Computed values

formula & space group & theory & D$_{calc}$ [g/cm3] & mean nearest-neighbour distance [Å] & cell parameter a [Å] & average distance from Ca to its 12 nearest neighbors [Å] \\
\hline
Ca2 Mg1 Mo1 O6 & Fm$\bar{3}$m & HSE06 & 4.208 & 2.068 & 7.763 & 2.745 \\